Simulation summary

DFT-LDA gives Ga3InAs2Sb2 in Pmm2 an energy of formation of -0.18 eV/atom. HSE predicts that InAl3Sb2As2 in R3m has a calculated band gap of 0.92 eV. PET-OMAD-S (machine-learned potential) predicts that KAuI2 in P63/mmc has a volume of 54.3 Å³/atom. MACE-MPA-0 (machine-learned potential) predicts that Ni3CoSi8 in Pm-3m, #221 (-1.5% uniaxial strain along [110]) has a volume of 13.2 Å³/atom. rVV10 predicts that Al4SeS3H4 in P1, #1 (remark: doubtful) has a hole mass (harmonic mean over directions) of 2.254 m_e. rVV10 predicts that CaAs2 in Cmcm, #63 (remark: doubtful: it includes the strain energy of another functional's geometry) has an energy of formation of -0.68 eV/atom. vdW-DF3-opt2 gives AlCu2Ta in Fm-3m, #225 a volume of 13.9 Å³/atom. BEEF-vdW predicts that InPdTiLi in F-43m, #216 has a volume of 16.4 Å³/atom. SevenNet-l3i5 (machine-learned potential) gives RbBrF2 in R-3m, #166 (-2.25% biaxial strain in the (0001) plane) (remark: without LO-TO splitting) a top optical phonon of 373 cm-1. HSE predicts that Ag2Ga2TeSe3 in C2 has a calculated band gap of 1.32 eV. HSE gives MgHgZn2Te4 in P3m1 (-3% biaxial strain in the (0001) plane) (remark: without LO-TO splitting) a top optical phonon of 287 cm-1. GGA-PBEsol gives GaMn3Hf2 in R-3m, #166 (+1% biaxial strain in the (0001) plane) a volume of 14.2 Å³/atom. HSE predicts that Cs2TeSOF4 in Cm, #8 has a calculated smallest direct gap of 3.485 eV. MACE-MPA-0 (machine-learned potential) predicts that Al2CS in I-42d, #122 (remark: without LO-TO splitting) has a top optical phonon of 644 cm-1. GGA-PBEsol gives InNaCs2Br4 in P2/m, #10 a bulk modulus of 16 GPa. PET-OMat-S (machine-learned potential) predicts that Sn2La in Fd-3m, #227 (remark: without LO-TO splitting) has a top optical phonon of 142 cm-1. PET-OMat-S (machine-learned potential) predicts that L12 Pt3Mn in Pm-3m, #221 (-0.8% biaxial strain in the (110) plane) has an energy relative to the unstrained cell of 1.901 meV/atom and a mean in-plane stress, positive in tension of -2.543 GPa. PET-OMAD-S (machine-learned potential) predicts that Zn3HgS4 in P-43m, #215 has a lowest optical phonon at the zone centre (negative if imaginary) of 50.64 cm⁻¹. vdW-DF2 predicts that Cd3HgSe2Te2 in P3m1 has an elastic constant C44 of 8.90 GPa, a Poisson's ratio (Hill average) of 0.352, a longitudinal speed of sound in a polycrystal of 2.891 km/s, a transverse speed of sound in a polycrystal of 1.380 km/s and an elastic Debye temperature of 139.7 K. HSE gives Sn2AuPd2 in P3m1, #156 (at 3 GPa) a lowest optical phonon at the zone centre (negative if imaginary) of 55.44 cm⁻¹. r²SCAN gives AgAuSr in P-6m2, #187 an energy of formation of -0.56 eV/atom. r²SCAN predicts that SnInSb2 in Cmmm, #65 has a volume of 28.7 Å³/atom. RPA@r²SCAN predicts that NiIrSrB2 in I-4m2, #119 has an energy of formation of -0.36 eV/atom. DFT-LDA gives Cu2TiCl6 in R3 (remark: doubtful: it includes the strain energy of another functional's geometry) an energy of formation of -1.24 eV/atom.